We ran DFT-PBEsol on Cd2SeTe (R3m) ((0001) biaxial strain, ε_∥ = -3.6%, ε_⊥ = 0) (remark: doubtful) and found that its E(ε) − E(0) is 30.23 meV per atom. We ran DFT (r2SCAN) on ZrTaW2Si8 (C222) (under uniaxial strain of -3% in the [100] direction, other dimensions fixed) (remark: doubtful: it includes the strain energy of another functional's geometry) and found that its E(ε) − E(0) is 17.10 meV per atom. We ran LAK on WGeSi (Cmcm) ((010) biaxial strain, ε_∥ = +2%, ε_⊥ = 0) and found that its E(ε) − E(0) is 17.42 meV per atom and its mean biaxial stress (tension positive) is 9.326 GPa. When ZrTi3V2N6 (Pmm2) (-1.6% (001) biaxial strain) is calculated with GFN1-xTB (tight binding), the E(ε) − E(0) is 6.219 meV per atom and the mean biaxial stress (tension positive) is -7.931 GPa. When YSc5GaN7 (Cm) (+0.8% (001) biaxial strain) is calculated with PET-OMAD-S+D3(BJ) (machine-learned potential), the E(ε) − E(0) is 1.867 meV per atom and the mean biaxial stress (tension positive) is 3.323 GPa. We ran PBE+D3(BJ) on WSSe (P-6m2) (+3% biaxial strain in the (0001) plane) and found that its E(ε) − E(0) is 25.36 meV per atom and its mean biaxial stress (tension positive) is 7.153 GPa. When NaLaTi2O6 (I-42m) (+2.4% (001) biaxial strain) is calculated with MS2, the E(ε) − E(0) is 13.28 meV per atom and the mean biaxial stress (tension positive) is 7.582 GPa. When Ta2NbN3 (P-6m2) (+0.8% uniaxial strain along [1-100]) is calculated with MACE-MPA-0 (machine-learned potential), the E(ε) − E(0) is 1.158 meV per atom and the axial stress under uniaxial loading (tensile positive) is 4.267 GPa. We ran DFT-PBEsol on SiP2O7 (P63/m) (+2% (0001) biaxial strain) and found that its E(ε) − E(0) is 3.354 meV per atom and its mean biaxial stress (tension positive) is 2.745 GPa. When hexagonal Pd2Si ((0001) biaxial strain, ε_∥ = -3%, ε_⊥ = 0) is calculated with MACE-MPA-0 (machine-learned potential), the E(ε) − E(0) is 33.70 meV per atom and the mean biaxial stress (tension positive) is -13.54 GPa. When layered perovskite Sr2RuO4 (I4/mmm) (+1.6% biaxial strain in the (001) plane) is calculated with MACE-MPA-0 (machine-learned potential), the E(ε) − E(0) is 3.525 meV per atom and the mean biaxial stress (tension positive) is 2.371 GPa. We ran DFT-PBE on Ga2AlP2As (P3m1) (uniaxial strain ∥ [1-100]: -2%) and found that its E(ε) − E(0) is 3.383 meV per atom and its axial stress under uniaxial loading (tensile positive) is -2.394 GPa. We ran PET-OMat-S (machine-learned potential) on LaSb5O12 (R-3m) (+0.5% (0001) biaxial strain) and found that its E(ε) − E(0) is 0.523 meV per atom and its mean biaxial stress (tension positive) is 1.135 GPa. We ran PET-OMAD-S (machine-learned potential) on P2TeO8 (Pnnm) (+4.5% (001) biaxial strain) and found that its E(ε) − E(0) is 10.15 meV per atom and its mean biaxial stress (tension positive) is 2.832 GPa. When a 2D form of TaPtS4 (+4.5% in-plane biaxial strain) is calculated with PET-MAD-S 1.6 (machine-learned potential), the E(ε) − E(0) is 33.57 meV per atom and the mean in-plane 2D stress (positive = tensile) is 3.152 N/m. When ZrGeO4 (I-4m2) (+4.5% (110) biaxial strain) is calculated with MACE-MPA-0+D3(BJ) (machine-learned potential), the E(ε) − E(0) is 32.41 meV per atom and the mean biaxial stress (tension positive) is 8.750 GPa. When Y2InGa3N6 (P31m) (-2% (0001) biaxial strain) is calculated with PET-MAD-S 1.6 (machine-learned potential), the E(ε) − E(0) is 7.746 meV per atom and the mean biaxial stress (tension positive) is -4.547 GPa. When Al3GaP4 (P-43m) (uniaxial strain ∥ [001]: +0.75%) is calculated with PET-OMat-S (machine-learned potential), the E(ε) − E(0) is 0.375 meV per atom and the axial stress under uniaxial loading (tensile positive) is 0.721 GPa. When GaCl2 (Pnna) (+3% biaxial strain in the (001) plane, other dimensions held) is calculated with PET-OMat-S (machine-learned potential), the E(ε) − E(0) is 1.129 meV per atom and the mean biaxial stress (tension positive) is 0.157 GPa. When 2H-SiGe (uniaxial strain ∥ [11-20]: +1.2%) is calculated with DFT (LDA), the E(ε) − E(0) is 1.487 meV per atom and the axial stress under uniaxial loading (tensile positive) is 1.919 GPa. We ran MACE-MPA-0 (machine-learned potential) on MnFe2Ni5 (C222) (+2% biaxial strain in the (001) plane) and found that its E(ε) − E(0) is 9.740 meV per atom and its mean biaxial stress (tension positive) is 6.596 GPa. When PbSiP2 (R3m) (+1.6% biaxial strain in the (0001) plane, other dimensions held) is calculated with PBE+D3(BJ), the E(ε) − E(0) is 5.018 meV per atom and the mean biaxial stress (tension positive) is 1.906 GPa. We ran DFT-PBE on willemite-II Si3N4 (-1% (111) biaxial strain) and found that its E(ε) − E(0) is 3.829 meV per atom and its mean biaxial stress (tension positive) is -6.146 GPa. When anhydrite (CaSO4) (Cmcm) (uniaxial strain ∥ [100]: -1.6%) is calculated with MACE-MPA-0 (machine-learned potential), the E(ε) − E(0) is 1.091 meV per atom and the axial stress under uniaxial loading (tensile positive) is -1.708 GPa.